Formula, Symmetry, Case, Functional, Remark, Result
rock salt columbium carbide, Fm3̄m, +2.25% uniaxial strain along [111], BEEF-vdW, -, lowest optical phonon at the zone centre (negative if imaginary) 498.8 cm⁻¹
Pt₃Al, Fm3̄m, -, r²SCAN, -, lowest optical phonon at the zone centre (negative if imaginary) 72.02 cm⁻¹
stannous telluride (SnTe), Pnma, -, rVV10, -, lowest optical phonon at the zone centre (negative if imaginary) 14.14 cm⁻¹
L12 TiIr3, Pm-3m, -1% biaxial strain in the (001) plane, r²SCAN, -, lowest optical phonon at the zone centre (negative if imaginary) 130.0 cm⁻¹
ordered Cd₀.₈Hg₀.₂Te, R3m, +1.5% shear strain between [11-20] and [0001], PBEsol, -, lowest optical phonon at the zone centre (negative if imaginary) 17.91 cm⁻¹
plumbic oxide (PbO₂), Pnnm, -, PBEsol, -, lowest optical phonon at the zone centre (negative if imaginary) 13.07 cm⁻¹
white tin (elemental tin), -, +2% biaxial strain in the (110) plane, PET-OMAD-S (machine-learned potential), -, lowest optical phonon at the zone centre (negative if imaginary) 41.05 cm⁻¹
ordered In₀.₂₅Al₀.₇₅P₀.₇₅Sb₀.₂₅, P3m1, -, LDA, -, lowest optical phonon at the zone centre (negative if imaginary) 44.17 cm⁻¹
Fe₂PtPd, P4/mmm, +2.4% biaxial strain in the (001) plane, r²SCAN, -, lowest optical phonon at the zone centre (negative if imaginary) 105.5 cm⁻¹
Na₂HgSiS₄, I4̄2m, "-4.5% uniaxial strain along [110], other dimensions held", HSE06, -, lowest optical phonon at the zone centre (negative if imaginary) 39.33 cm⁻¹
ordered Cd₀.₆₂₅Hg₀.₃₇₅S, P3m1, -, Stillinger-Weber (force field), -, lowest optical phonon at the zone centre (negative if imaginary) 26.66 cm⁻¹
wurtzite boron monophosphide, P6₃mc, +1.5% biaxial strain in the (11-20) plane, r²SCAN, -, lowest optical phonon at the zone centre (negative if imaginary) 225.7 cm⁻¹
ordered LiBa₀.₅Ca₀.₅Sb, P3̄m1, -, vdW-DF3-opt2, -, lowest optical phonon at the zone centre (negative if imaginary) 72.44 cm⁻¹
MoZr₂Se₃Te₃, Cm, -, r2SCAN+rVV10, not the ground state, lowest optical phonon at the zone centre (negative if imaginary) 59.43 cm⁻¹
SnTaNbO₆, Cm, -, PBEsol, -, lowest optical phonon at the zone centre (negative if imaginary) -66.60 cm⁻¹; mean electronic relative permittivity 5.507; long-wavelength refractive index (mean over directions) 2.347
SrMgZn₂Ge₂, P3̄m1, "-2.4% biaxial strain in the (0001) plane, other dimensions held", PET-MAD-S 1.6 (machine-learned potential), -, lowest optical phonon at the zone centre (negative if imaginary) 78.77 cm⁻¹
Si₂CSn, Fmm2, "+3% biaxial strain in the (010) plane, other dimensions held", BEEF-vdW, -, lowest optical phonon at the zone centre (negative if imaginary) 140.4 cm⁻¹
CdZn3Se4, P-4m2, +0.75% biaxial strain in the (110) plane, CHGNet 0.3.0 (machine-learned potential), -, lowest optical phonon at the zone centre (negative if imaginary) 27.26 cm⁻¹
NaCuC₂, P4/mmm, -, PET-MAD-S 1.6 (machine-learned potential), -, lowest optical phonon at the zone centre (negative if imaginary) 83.50 cm⁻¹
TaCuGe, P6₃/mmc, -, HISS, -, lowest optical phonon at the zone centre (negative if imaginary) 79.45 cm⁻¹
PdSeO3, P21/m, "-2.4% biaxial strain in the (001) plane, other dimensions held", rVV10, doubtful: it relaxed to a cell whose proportions differ from the given one's by over 8%, lowest optical phonon at the zone centre (negative if imaginary) 99.33 cm⁻¹
moncheite (platinum ditelluride), -, -, SevenNet-l3i5 (machine-learned potential), -, lowest optical phonon at the zone centre (negative if imaginary) 91.11 cm⁻¹
Mn2OsSi, Pmmm, +1.2% biaxial strain in the (100) plane, MACE-MPA-0 (machine-learned potential), -, lowest optical phonon at the zone centre (negative if imaginary) 48.68 cm⁻¹
Bi₃AlTe₆, R3m, -, r2SCAN+D3(BJ), -, lowest optical phonon at the zone centre (negative if imaginary) 15.15 cm⁻¹